Simulation summary

Crystal; Space group; Case; Functional; Remark; Result; measured
Zr3S5Te; P31m; -; DFT (LDA); -; directional harmonic mean hole mass ⟨1/mh*⟩⁻¹ 0.354 m0; -
AlIn2Se3; P1; -; rev-vdW-DF2; -; directional harmonic mean hole mass ⟨1/mh*⟩⁻¹ 0.204 m0; -
zinc silicon phosphide (ZnSiP2); Fdd2; -; DFT-HSE06; -; directional harmonic mean hole mass ⟨1/mh*⟩⁻¹ 0.306 m0; ZnSiP2 (I-42d): hole mass = 0.4 m_e (300 K, Hall effect)
Al5P4Sb; I-4; -; SCAN+rVV10; -; directional harmonic mean hole mass ⟨1/mh*⟩⁻¹ 0.348 m0; -
Ba2InGaO5; Cm; -; SCAN; -; directional harmonic mean hole mass ⟨1/mh*⟩⁻¹ 3.032 m0; -
HfP2O6Cl2; P-3m1; -; DFT (LDA); -; directional harmonic mean hole mass ⟨1/mh*⟩⁻¹ 3.416 m0; -
Cs2Rb2AgAuP2; C2; -; DFT-PBEsol; -; "directional harmonic mean hole mass ⟨1/mh*⟩⁻¹ 1.814 m0; modulus of rigidity (Hill average) 8.07 GPa; aggregate Young's modulus Y (VRH) 21.46 GPa; highest Γ-point phonon frequency of the simulation cell 298.0 1/cm; mixing energy relative to CsRbAuP and CsRbAgP in the Ama2 structure -1.439 meV atom⁻¹; Poisson's ratio (Voigt–Reuss–Hill average) 0.330"; -
Mg2PbS3; P-3m1; -; DFT-r2SCAN; -; directional harmonic mean hole mass ⟨1/mh*⟩⁻¹ 0.426 m0; -
Hf2TiSnS8; C2/m; nanosheet, 1 layer; optB88-vdW; -; directional harmonic mean hole mass ⟨1/mh*⟩⁻¹ 0.355 m0; -
Ra2Na3AgSi2S8; P2; -; DFT-PBEsol; -; "directional harmonic mean hole mass ⟨1/mh*⟩⁻¹ 1.154 m0; optical transition energy (median) 6.270 eV; mixing energy relative to RaAg2SiS4 and RaNa2SiS4 in the I222 structure 0.774 meV atom⁻¹"; -
strontium carbonate (SrCO3); P2_1/m; -; TASK; -; directional harmonic mean hole mass ⟨1/mh*⟩⁻¹ 2.180 m0; -
Ba4C2N4Br2ICl; P1; -; TM; doubtful; directional harmonic mean hole mass ⟨1/mh*⟩⁻¹ 3.488 m0; -
Os4Sb4TeS3; P1; -; DFT-PBEsol; -; "directional harmonic mean hole mass ⟨1/mh*⟩⁻¹ 0.896 m0; mixing energy relative to OsSbTe and OsSbS in the P21/c structure 49.76 meV atom⁻¹"; -
Sc7Ga5Ge6O30; P1; -; r2SCAN+rVV10; doubtful; directional harmonic mean hole mass ⟨1/mh*⟩⁻¹ 3.028 m0; -
DyNbO4; C2/c; -; HSEsol; doubtful; directional harmonic mean hole mass ⟨1/mh*⟩⁻¹ 5.609 m0; -
MgHgZn2S4; Cm; -; DFT-r2SCAN; -; "directional harmonic mean hole mass ⟨1/mh*⟩⁻¹ 0.627 m0; modulus of rigidity (Hill average) 24.07 GPa; aggregate Young's modulus Y (VRH) 64.41 GPa; Poisson's ratio (Voigt–Reuss–Hill average) 0.338; longitudinal wave velocity of the polycrystalline aggregate 4.626 km s⁻¹; transverse acoustic velocity vT in polycrystalline form 2.287 km s⁻¹"; -